Relaxed structures from a DFT study of a Si vacancy near the interface of SiO2 on Si(111)

They can include metastable forms and reference structures, such as a clean host or a free molecule. Learned potentials proposed many of the starting structures, and made any amorphous part.

A periodic cell (H6O85Si181, charge -2), relaxed in r2SCAN:
272
Lattice="11.5491 0 0 0 13.3358 0 -0.2515 0.7446 30.4363" pbc="T T T"
Si 9.541 3.686 0.564
Si 7.61 0.245 0.67
Si 11.46 0.338 0.701
Si 1.954 3.475 0.746
Si 9.585 10.319 0.697
Si 5.593 10.394 0.728
Si 3.752 0.462 0.791
Si 5.664 3.672 0.817
Si 0.051 6.993 0.773
Si 3.736 7.028 0.782
Si 7.617 6.918 0.87
Si 1.841 10.536 0.957
Si 7.64 2.525 1.389
Si 11.436 2.549 1.433
Si 7.584 9.222 1.373
Si 1.897 5.754 1.488
Si 9.621 5.869 1.488
Si 11.506 9.242 1.545
Si 9.552 12.53 1.497
Si 5.652 12.588 1.522
Si 5.65 5.888 1.591
Si 3.718 9.264 1.583
Si 3.837 2.556 1.772
Si 1.837 12.803 1.756
Si 0.071 2.213 3.789
Si 7.643 2.512 3.784
Si 9.654 5.77 3.843
Si 7.605 9.123 3.776
Si 1.877 5.754 3.856
Si 5.617 5.817 3.923
Si 3.707 9.336 3.927
Si 11.502 9.299 3.896
Si 5.673 12.512 3.885
Si 9.535 12.466 3.862
Si 3.608 2.234 4.041
Si 1.812 0.24 4.217
Si 5.723 1.403 4.626
Si 9.552 1.375 4.57
Si 0 4.516 4.593
Si 7.64 4.745 4.575
Si 1.838 8.043 4.6
Si 5.635 8.096 4.628
Si 9.588 8.053 4.588
Si 7.6 11.339 4.59
Si 0.058 11.621 4.614
Si 3.739 4.555 4.67
Si 3.601 11.672 4.661
Si 1.841 1.156 6.749
Si 9.567 1.329 6.942
Si -0.037 4.626 6.944
Si 7.639 4.678 6.939
Si 11.448 11.359 6.95
Si 5.713 1.328 6.981
Si 3.756 4.642 7
Si 1.851 8.012 6.954
Si 5.702 8.02 6.98
Si 9.55 8.001 6.957
Si 7.626 11.327 6.956
Si 3.784 11.369 6.992
Si 7.64 0.218 7.742
Si 1.85 3.411 7.657
Si 5.718 3.558 7.735
Si 9.557 3.555 7.719
Si -0.062 6.869 7.721
Si 3.767 6.883 7.739
Si 1.831 10.243 7.727
Si 3.757 0.241 7.784
Si 11.481 0.219 7.775
Si 7.623 6.894 7.751
Si 5.697 10.238 7.765
Si 9.554 10.222 7.753
Si 1.855 3.514 10.037
Si 5.732 3.562 10.084
Si 9.557 3.565 10.074
Si -0.057 6.887 10.086
Si 3.777 6.887 10.091
Si 7.625 6.901 10.121
Si 1.831 10.214 10.083
Si 5.706 10.234 10.121
Si 9.554 10.228 10.12
Si 7.634 13.543 10.098
Si 11.448 13.55 10.128
Si 3.783 13.572 10.143
Si -0.083 2.447 10.867
Si 7.649 2.432 10.867
Si 3.798 2.481 10.873
Si 1.862 5.743 10.859
Si 5.692 5.771 10.894
Si 9.564 5.79 10.867
Si -0.084 9.099 10.923
Si 3.763 9.115 10.859
Si 7.633 9.129 10.915
Si 1.837 12.43 10.871
Si 5.709 12.452 10.924
Si 9.528 12.442 10.95
Si 7.666 2.43 13.22
Si -0.078 2.456 13.213
Si 3.816 2.513 13.222
Si 1.879 5.769 13.236
Si 9.583 5.8 13.219
Si 3.763 9.117 13.202
Si 1.831 12.412 13.216
Si 5.689 5.765 13.259
Si -0.097 9.095 13.307
Si 7.64 9.135 13.279
Si 5.712 12.453 13.291
Si 9.501 12.451 13.326
Si 1.886 1.339 13.838
Si 7.663 4.663 13.931
Si 5.716 1.373 14.011
Si -0.054 4.671 14.014
Si 1.868 7.99 14.033
Si 5.694 8.012 13.95
Si 3.768 11.324 14.013
Si 9.575 1.355 14.106
Si 9.513 7.98 14.129
Si 11.429 11.337 14.06
Si 3.768 4.697 14.173
Si 7.59 11.323 14.194
Si 1.928 1.321 16.123
Si 7.692 4.636 16.25
Si 5.691 8.018 16.271
Si 5.715 1.39 16.358
Si -0.02 4.688 16.366
Si 1.886 8.006 16.395
Si 3.74 11.316 16.361
Si 11.375 11.337 16.423
Si 9.607 1.383 16.505
Si 9.477 7.923 16.53
Si 3.772 4.712 16.627
Si 7.547 11.307 16.621
Si 3.799 13.557 17.027
Si 1.813 3.43 17.149
Si 1.767 10.247 17.087
Si 0.07 13.597 17.071
Si 5.798 3.618 17.163
Si 9.614 3.655 17.237
Si 7.448 6.768 17.166
Si -0.037 6.904 17.171
Si 7.607 13.624 17.173
Si 3.852 7.028 17.319
Si 5.553 10.133 17.284
Si 9.492 10.142 17.32
H 3.753 13.585 18.508
O 1.521 2.979 18.734
O 6.914 6.449 18.727
O 1.658 10.28 18.725
O 0.544 13.766 18.659
O 7.421 0.525 18.803
O 6.131 3.855 18.779
O 9.727 3.89 18.884
O 4.13 7.423 18.931
O 5.231 9.836 18.905
O 9.558 9.934 18.977
Si 0.15 6.813 19.501
Si 1.196 1.617 19.55
Si 6.556 5.153 19.662
H 1.179 5.829 19.913
Si 4.527 8.713 19.87
O 10.226 6.276 20.033
O 0.582 8.276 20.121
O 7.968 11.664 20.092
Si 9.516 4.813 20.209
Si 1.604 9.546 20.152
Si 8.027 13.273 20.161
O 2.541 1.086 20.275
Si 8.899 10.376 20.384
O 9.545 13.773 20.35
O 7.923 4.878 20.484
O 3.127 9.171 20.545
O 0.129 1.903 20.726
O 5.309 5.365 20.688
O 7.982 9.237 21.068
O 5.522 8.495 21.157
O 1.102 10.646 21.217
Si 10.637 0.894 21.442
O 7.205 13.794 21.416
O 4.775 1.411 21.544
O 10.162 4.167 21.524
O 10.039 10.735 21.453
Si 3.175 1.473 21.7
Si -0.121 11.293 22.031
O -0.145 12.907 21.959
O 2.717 2.973 22.126
Si 6.704 9.172 22.064
Si 5.184 5.519 22.296
Si 6.037 0.896 22.399
O 9.998 1.785 22.643
O 1.386 6.889 22.625
O 6.318 10.651 22.606
O 6.628 6.112 22.693
O 3.934 6.456 22.764
Si 10.429 3.346 22.875
O 2.665 13.786 22.856
H 0.634 7.34 23.015
O 5.106 4.118 23.102
O 0.422 3.393 23.263
O 5.575 13.004 23.312
O 6.618 2.035 23.369
Si 1.991 3.393 23.521
O 7.085 8.424 23.47
Si 2.551 6.369 23.629
O 0.018 10.836 23.559
Si 6.052 11.59 23.895
Si 7.011 6.908 24.033
O 9.686 4.034 24.116
O 2.421 4.827 24.056
Si 5.998 3.285 24.162
Si 2.291 0.72 24.421
O 8.422 6.35 24.629
O 2.381 2.312 24.657
O 0.768 13.621 24.68
O 7.225 4.083 24.809
O 4.834 11.06 24.807
H 9.883 13.084 24.849
O 2.314 10.901 24.944
O 7.348 11.785 24.859
O 2.398 7.151 25.046
Si 0.736 10.594 24.976
Si 8.648 4.786 25.072
O 5.79 6.638 25.084
O 0.612 9.03 25.303
O 5.042 2.833 25.377
O 3.33 13.261 25.365
Si 3.563 11.673 25.599
Si 11.116 13.08 25.633
Si 1.5 7.958 26.128
O 0.029 11.57 26.052
Si 7.554 12.03 26.458
O 9.116 4.689 26.61
Si 5.741 6.273 26.676
O 7.536 13.601 26.823
O 10.928 0.668 26.927
Si 5.076 3.249 26.946
O 8.956 11.352 26.902
O 5.794 4.702 27.03
O 0.373 7.168 27.001
O 7.074 7 27.178
O 2.516 8.631 27.189
O 3.771 11.452 27.186
O 4.384 6.812 27.335
O 6.371 11.327 27.268
O 3.61 3.334 27.578
O 5.885 2.119 27.751
O 8.437 2.484 27.8
O 10.909 3.161 27.831
O 10.637 9.417 27.772
O 1.549 1.805 27.879
Si 9.409 3.753 27.911
Si 7.297 1.381 27.979
O 4.951 9.25 27.987
Si 5.04 10.861 28.019
Si -0.043 1.668 28.052
O 9.496 7.091 28.119
Si 10.928 7.842 28.108
Si 3.797 8.128 28.052
Si 9.312 10.307 28.091
O 8.07 9.263 28.188
Si 7.989 7.653 28.309
Si 2.666 2.648 28.696
O 9.203 4.504 29.326
O 7.339 0.746 29.454
O 11.112 1.038 29.478
O 9.456 11.112 29.472
O 5.073 11.356 29.536
O 3.481 1.573 29.596
O 1.971 3.832 29.572
O 0.034 7.72 29.564
O 3.392 7.805 29.561
O 7.286 7.283 29.693
H 5.257 4.436 29.767
H 1.597 11.425 29.901

A periodic cell (H6O85Si181, net moment 2 μB), relaxed in r2SCAN:
272
Lattice="11.5491 0 0 0 13.3358 0 -0.2515 0.7446 30.4363" pbc="T T T"
Si 9.391 3.596 0.533
Si 7.546 0.18 0.658
Si 11.364 0.241 0.685
Si 3.696 6.881 0.74
Si 11.527 6.854 0.729
Si 1.798 10.214 0.675
Si 9.535 10.226 0.671
Si 5.563 10.318 0.68
Si 1.857 3.422 0.844
Si 7.538 6.791 0.844
Si 3.705 0.357 0.872
Si 5.43 3.471 1.083
Si 7.533 9.121 1.335
Si 7.514 2.429 1.429
Si 11.317 2.485 1.393
Si 1.778 12.457 1.399
Si 1.841 5.694 1.531
Si 9.547 5.769 1.469
Si 3.71 9.118 1.488
Si 11.443 9.094 1.471
Si 9.474 12.438 1.48
Si 5.622 12.497 1.532
Si 5.579 5.752 1.614
Si 3.533 2.349 2.095
Si 11.292 2.546 3.729
Si 7.584 9.132 3.74
Si 1.834 12.39 3.75
Si 7.552 2.449 3.805
Si 9.55 5.784 3.824
Si 3.76 9.128 3.841
Si 11.456 9.109 3.819
Si 9.523 12.461 3.827
Si 1.859 5.759 3.883
Si 5.637 5.773 3.939
Si 5.675 12.488 3.88
Si 3.482 2.302 4.471
Si 9.488 1.355 4.599
Si 7.618 4.677 4.603
Si 11.464 4.687 4.639
Si 1.84 8.009 4.612
Si 5.686 8.027 4.633
Si 9.511 8.026 4.58
Si 7.605 11.342 4.603
Si 11.463 11.349 4.58
Si 3.752 11.36 4.619
Si 5.647 1.35 4.726
Si 3.731 4.646 4.779
Si 2.136 1.518 6.673
Si 9.639 1.395 6.94
Si -0.022 11.41 6.925
Si 5.838 1.368 7.046
Si -0.026 4.711 6.984
Si 7.675 4.726 6.961
Si 1.883 8.053 6.963
Si 5.747 8.086 6.984
Si 9.581 8.063 6.95
Si 3.804 11.4 6.978
Si 7.671 11.374 6.962
Si 3.832 4.783 7.087
Si 0.115 0.351 7.551
Si 3.865 0.301 7.748
Si 9.592 3.611 7.745
Si -0.04 6.946 7.744
Si 1.873 10.277 7.74
Si 9.607 10.291 7.748
Si 7.753 0.249 7.775
Si 1.918 3.618 7.751
Si 5.768 3.616 7.773
Si 3.823 7.002 7.793
Si 7.662 6.954 7.764
Si 5.738 10.301 7.767
Si 0.027 0.304 9.988
Si 3.828 0.291 10.122
Si 7.703 0.258 10.117
Si 1.903 3.6 10.106
Si 5.783 3.617 10.113
Si 9.6 3.617 10.092
Si -0.021 6.95 10.105
Si 3.824 6.962 10.132
Si 7.668 6.956 10.129
Si 1.873 10.265 10.094
Si 5.746 10.29 10.123
Si 9.608 10.289 10.112
Si -0.034 2.495 10.857
Si 3.848 2.531 10.881
Si 7.698 2.481 10.885
Si 1.905 5.829 10.893
Si 5.737 5.83 10.912
Si 9.604 5.844 10.879
Si -0.044 9.158 10.934
Si 3.806 9.184 10.884
Si 7.681 9.19 10.906
Si 1.892 12.488 10.854
Si 5.761 12.507 10.912
Si 9.637 12.519 10.886
Si -0.037 2.493 13.208
Si 7.708 2.477 13.232
Si 3.858 2.555 13.229
Si 9.621 5.848 13.227
Si 3.8 9.175 13.222
Si 1.872 12.466 13.208
Si 1.915 5.826 13.26
Si 5.729 5.815 13.271
Si -0.059 9.147 13.313
Si 7.683 9.187 13.269
Si 5.748 12.506 13.282
Si 9.578 12.513 13.284
Si 1.927 1.386 13.839
Si 7.704 4.711 13.936
Si 5.736 8.065 13.946
Si 5.758 1.418 14.015
Si -0.017 4.712 14.01
Si 1.903 8.047 14.046
Si 3.807 11.38 14.02
Si 9.619 1.399 14.107
Si 9.549 8.029 14.129
Si -0.072 11.387 14.059
Si 3.806 4.742 14.176
Si 7.646 11.383 14.153
Si 1.959 1.358 16.123
Si 7.725 4.672 16.251
Si 5.721 8.054 16.262
Si 5.748 1.424 16.359
Si 0.008 4.722 16.362
Si 1.908 8.049 16.403
Si 3.766 11.36 16.372
Si 11.403 11.375 16.42
Si 9.637 1.417 16.505
Si 9.502 7.96 16.529
Si 3.801 4.742 16.625
Si 7.58 11.35 16.589
Si 3.83 13.6 17.032
Si 1.839 3.463 17.15
Si 1.791 10.288 17.1
Si 0.099 13.632 17.064
Si 5.83 3.651 17.154
Si 9.645 3.688 17.236
Si 7.471 6.801 17.166
Si -0.014 6.937 17.166
Si 7.637 13.657 17.174
Si 3.877 7.059 17.299
Si 5.584 10.166 17.271
Si 9.513 10.18 17.306
H 3.784 13.643 18.512
O 0.573 0.463 18.647
O 1.541 3.011 18.728
O 6.926 6.479 18.717
O 1.665 10.325 18.734
O 7.443 0.539 18.8
O 6.172 3.879 18.764
O 9.756 3.916 18.878
O 4.155 7.445 18.905
O 5.274 9.854 18.887
O 9.555 9.978 18.956
Si 1.217 1.648 19.548
Si 0.19 6.829 19.497
Si 6.579 5.178 19.655
Si 4.561 8.728 19.849
H 1.227 5.841 19.874
O 10.272 6.289 20.037
O 0.624 8.291 20.109
O 7.964 11.687 20.114
Si 9.544 4.834 20.21
Si 1.635 9.57 20.156
Si 8.04 13.296 20.17
O 2.562 1.115 20.268
O 9.563 13.784 20.343
Si 8.906 10.399 20.378
O 7.95 4.916 20.47
O 3.166 9.2 20.52
O 0.144 1.923 20.719
O 5.317 5.367 20.669
O 5.553 8.47 21.126
O 8.005 9.243 21.055
O 1.133 10.643 21.245
Si 10.661 0.9 21.432
O 10.062 10.749 21.428
O 7.225 13.847 21.42
O 10.17 4.173 21.526
O 4.784 1.424 21.551
Si 3.185 1.484 21.703
O -0.115 12.914 21.937
Si 6.723 9.151 22.043
Si -0.106 11.301 22.027
O 2.711 2.972 22.149
Si 5.182 5.505 22.278
Si 6.038 0.891 22.407
O 10.027 1.783 22.641
O 1.375 6.784 22.58
O 6.303 10.617 22.584
O 6.631 6.087 22.676
O 3.929 6.439 22.752
O 2.674 13.78 22.845
Si 10.435 3.347 22.875
H 0.576 7.17 22.946
O 5.106 4.099 23.077
O 0.42 3.438 23.289
O 5.575 12.97 23.278
O 6.58 1.998 23.436
O 7.101 8.4 23.45
Si 1.99 3.391 23.547
Si 2.544 6.338 23.614
O -0.012 10.851 23.563
Si 6.03 11.554 23.868
Si 7.013 6.886 24.012
O 9.655 4.004 24.111
O 2.458 4.808 24.103
Si 5.96 3.279 24.174
Si 2.277 0.698 24.403
O 8.411 6.325 24.636
O 0.753 13.587 24.643
O 2.349 2.286 24.672
O 7.19 4.069 24.83
O 4.803 11.037 24.778
O 7.321 11.725 24.846
H 9.852 13.113 24.895
O 5.778 6.602 25.048
O 2.347 7.169 25.003
Si 0.695 10.589 24.98
O 2.281 10.863 24.951
Si 8.622 4.758 25.065
O 0.539 9.031 25.323
O 4.98 2.885 25.397
O 3.302 13.232 25.36
Si 3.536 11.643 25.577
Si 11.116 13.086 25.627
Si 1.436 7.935 26.099
O 0.002 11.572 26.064
Si 7.509 11.925 26.446
O 9.085 4.642 26.609
Si 5.713 6.271 26.64
O 10.996 0.697 26.918
O 8.917 11.259 26.899
O 7.448 13.486 26.854
Si 5.064 3.267 26.969
O 0.31 7.108 26.951
O 5.787 4.717 27.076
O 7.017 7.054 27.144
O 2.431 8.579 27.208
O 6.344 11.158 27.232
O 3.75 11.414 27.168
O 4.334 6.804 27.255
O 5.896 2.124 27.738
O 8.475 2.358 27.724
O 3.619 3.332 27.669
O 10.609 9.344 27.818
O 10.899 3.173 27.895
Si 9.363 3.686 27.887
Si 7.275 1.325 27.95
Si 3.713 8.054 28.046
Si 4.996 10.806 28.011
Si -0.05 1.675 28.084
O 1.552 1.803 28.051
O 9.438 7.022 28.115
Si 10.882 7.752 28.083
O 4.835 9.206 28.118
Si 9.29 10.251 28.107
Si 7.94 7.605 28.314
O 8.053 9.216 28.312
Si 2.692 2.667 28.803
O 9.042 4.401 29.31
O 7.304 0.736 29.452
O 11.008 1.019 29.476
O 0.001 7.556 29.536
O 3.319 7.596 29.534
O 9.451 11.108 29.464
O 5.076 11.389 29.508
H 1.569 10.89 29.618
O 3.53 1.634 29.74
O 2.011 3.843 29.702
O 7.212 7.167 29.673
H 4.84 4.142 30.068

A periodic cell (H6O85Si181, charge +2), relaxed in r2SCAN:
272
Lattice="11.5491 0 0 0 13.3358 0 -0.2515 0.7446 30.4363" pbc="T T T"
H 4.607 3.111 0.343
Si 9.269 3.61 0.455
Si 1.748 10.033 0.527
Si 7.492 0.179 0.645
Si 11.264 0.177 0.593
Si 9.53 10.186 0.648
Si 3.719 6.82 0.718
Si 11.541 6.75 0.717
Si 5.515 10.358 0.651
Si 7.548 6.815 0.818
Si 3.497 0.253 0.912
Si 1.695 3.315 0.896
Si 1.64 12.25 1.223
Si 11.139 2.449 1.273
Si 7.514 9.154 1.318
Si 9.542 5.747 1.446
Si 3.699 9.084 1.438
Si 7.522 2.413 1.464
Si 5.412 3.45 1.536
Si 11.431 9.003 1.466
Si 9.417 12.397 1.474
Si 1.897 5.618 1.577
Si 5.63 5.785 1.64
Si 5.559 12.552 1.564
Si 2.364 1.655 2.872
Si 1.93 12.574 3.547
Si 0.082 2.526 3.581
Si 4.301 2.77 3.566
Si 7.685 9.207 3.717
Si 7.857 2.503 3.814
Si 9.672 5.824 3.801
Si 0.008 9.21 3.803
Si 3.809 9.225 3.795
Si 9.595 12.516 3.812
Si 1.962 5.838 3.896
Si 5.772 5.964 3.949
Si 5.779 12.549 3.883
Si 0.03 11.493 4.548
Si 5.908 1.434 4.642
Si 9.797 1.391 4.596
Si 0.045 4.692 4.592
Si 7.727 4.757 4.596
Si 1.917 8.089 4.608
Si 9.615 8.092 4.561
Si 5.774 8.189 4.632
Si 7.695 11.394 4.606
Si 3.8 11.48 4.563
Si 3.903 4.786 4.7
Si -0.026 4.718 6.948
Si 9.602 8.072 6.933
Si -0.001 11.397 6.919
Si 3.797 11.398 6.938
Si 5.809 1.431 6.982
Si 9.64 1.417 6.954
Si 3.881 4.734 7.024
Si 7.711 4.754 6.951
Si 1.913 8.063 6.954
Si 5.763 8.109 6.979
Si 7.686 11.388 6.957
Si 1.924 1.403 7.405
Si 7.714 0.275 7.737
Si -0.019 6.957 7.723
Si 9.618 10.293 7.739
Si -0.051 0.251 7.788
Si 3.902 0.268 7.765
Si 5.809 3.636 7.778
Si 9.611 3.627 7.759
Si 1.915 3.681 7.771
Si 3.841 6.973 7.755
Si 7.681 6.976 7.758
Si 1.889 10.279 7.75
Si 5.745 10.32 7.761
Si 7.695 0.277 10.098
Si 5.801 3.629 10.116
Si 9.605 3.633 10.105
Si -0.013 6.955 10.091
Si 3.841 6.956 10.105
Si 7.677 6.967 10.124
Si 1.883 10.263 10.103
Si 5.749 10.3 10.118
Si 9.616 10.288 10.111
Si -0.027 0.272 10.18
Si 3.835 0.292 10.174
Si 1.909 3.611 10.16
Si -0.041 2.512 10.894
Si 3.867 2.542 10.888
Si 7.706 2.487 10.895
Si 5.749 5.84 10.912
Si 1.914 5.859 10.902
Si 9.613 5.861 10.883
Si -0.039 9.16 10.937
Si 3.817 9.178 10.877
Si 7.684 9.196 10.905
Si 1.9 12.473 10.894
Si 5.778 12.505 10.931
Si 9.572 12.493 10.953
Si -0.038 2.504 13.243
Si 7.713 2.48 13.242
Si 3.865 2.56 13.242
Si 9.624 5.858 13.232
Si 3.807 9.169 13.219
Si 1.879 12.46 13.244
Si 1.92 5.831 13.271
Si 5.735 5.819 13.271
Si -0.059 9.146 13.319
Si 7.684 9.19 13.273
Si 5.749 12.509 13.303
Si 9.552 12.505 13.335
Si 1.932 1.389 13.84
Si 7.708 4.717 13.936
Si 5.764 1.421 14.025
Si -0.016 4.725 14.022
Si 5.741 8.065 13.95
Si 3.813 11.371 14.035
Si 9.615 1.4 14.129
Si 9.549 8.035 14.141
Si 1.906 8.055 14.052
Si -0.077 11.384 14.07
Si 3.813 4.748 14.18
Si 7.63 11.372 14.19
Si 1.962 1.361 16.124
Si 7.723 4.673 16.25
Si 5.722 8.054 16.267
Si 5.748 1.423 16.367
Si 0.006 4.73 16.368
Si 1.905 8.047 16.409
Si 3.767 11.355 16.386
Si 11.402 11.375 16.431
Si 9.636 1.415 16.525
Si 9.5 7.962 16.543
Si 3.802 4.743 16.625
Si 7.571 11.349 16.615
Si 3.83 13.598 17.031
Si 1.838 3.47 17.145
Si 1.789 10.285 17.111
Si 0.104 13.634 17.068
Si 5.829 3.65 17.153
Si 9.643 3.689 17.236
Si 7.468 6.798 17.173
Si -0.015 6.939 17.176
Si 7.634 13.657 17.193
Si 3.876 7.057 17.299
Si 5.581 10.16 17.287
Si 9.51 10.184 17.317
H 3.782 13.643 18.51
O 0.6 0.466 18.64
O 1.536 3.023 18.718
O 6.918 6.47 18.717
O 1.661 10.316 18.741
O 7.43 0.543 18.814
O 6.17 3.873 18.758
O 9.748 3.917 18.871
O 4.153 7.433 18.901
O 5.265 9.842 18.894
O 9.552 10 18.962
Si 1.234 1.657 19.545
Si 0.183 6.82 19.51
Si 6.57 5.169 19.66
H 1.219 5.83 19.882
Si 4.555 8.712 19.856
O 10.26 6.285 20.034
O 0.614 8.284 20.11
O 7.957 11.7 20.138
O 2.592 1.147 20.25
Si 9.536 4.829 20.209
Si 1.63 9.557 20.165
Si 8.044 13.31 20.185
O 9.577 13.782 20.317
Si 8.898 10.408 20.388
O 7.943 4.907 20.47
O 3.159 9.18 20.523
O 0.159 1.918 20.714
O 5.304 5.347 20.667
O 7.996 9.24 21.038
O 5.55 8.449 21.124
O 1.131 10.624 21.257
O 7.259 0.557 21.441
Si 10.673 0.888 21.414
O 10.056 10.739 21.441
O 4.81 1.458 21.547
O 10.17 4.159 21.513
Si 3.209 1.513 21.69
O -0.105 12.901 21.915
Si 6.722 9.139 22.033
Si -0.108 11.291 22.03
O 2.71 2.991 22.145
Si 5.169 5.494 22.277
Si 6.048 0.905 22.415
O 10.034 1.762 22.626
O 1.371 6.802 22.581
O 6.296 10.602 22.578
O 6.623 6.071 22.664
O 3.923 6.435 22.749
O 2.706 13.794 22.821
Si 10.431 3.327 22.858
H 0.565 7.174 22.944
O 5.09 4.095 23.091
O 5.58 12.959 23.248
O 0.409 3.439 23.289
O 7.11 8.389 23.437
O 6.549 1.986 23.493
Si 1.98 3.401 23.541
Si 2.538 6.346 23.611
O -0.018 10.856 23.572
Si 6.029 11.549 23.852
Si 7.019 6.876 23.99
O 9.619 3.961 24.086
O 2.437 4.819 24.109
Si 5.932 3.284 24.201
Si 2.286 0.703 24.37
O 8.42 6.311 24.604
O 0.763 13.571 24.577
O 2.341 2.289 24.663
O 4.805 11.043 24.774
O 7.318 11.716 24.84
O 7.163 4.073 24.86
H 9.85 13.124 24.87
Si 8.611 4.745 25.034
O 5.793 6.595 25.042
O 2.359 7.188 25
Si 0.693 10.602 24.985
O 2.281 10.863 24.957
O 0.533 9.046 25.348
O 3.299 13.241 25.348
O 4.942 2.921 25.434
Si 3.536 11.653 25.563
Si 11.128 13.106 25.576
Si 1.448 7.948 26.095
O 0.006 11.603 26.062
Si 7.504 11.902 26.437
O 9.096 4.641 26.576
Si 5.734 6.283 26.631
O 11.044 0.775 26.831
O 8.923 11.255 26.895
O 7.415 13.458 26.867
Si 5.056 3.289 27.001
O 0.335 7.102 26.952
O 5.772 4.74 27.119
O 7.051 7.051 27.131
O 4.369 6.857 27.237
O 2.433 8.59 27.221
O 6.353 11.11 27.23
O 3.757 11.433 27.16
O 8.484 2.334 27.678
O 5.895 2.138 27.757
O 3.629 3.336 27.763
Si 9.335 3.687 27.849
O 10.639 9.339 27.838
Si 7.269 1.322 27.931
O 10.881 3.199 27.949
Si 4.992 10.829 28.011
Si -0.077 1.691 28.061
O 9.469 7.014 28.133
Si 10.913 7.743 28.082
Si 3.713 8.064 28.053
Si 9.315 10.247 28.093
O 1.528 1.821 28.157
O 4.797 9.243 28.225
Si 7.97 7.601 28.3
O 8.084 9.211 28.316
Si 2.682 2.678 28.869
O 8.929 4.417 29.247
O 10.907 0.959 29.394
O 7.308 0.761 29.451
O 0.042 7.528 29.538
O 3.318 7.529 29.524
H 1.524 10.649 29.479
O 9.48 11.106 29.458
O 5.086 11.478 29.493
O 7.23 7.171 29.661
O 2.049 3.839 29.832
O 3.492 1.688 29.889
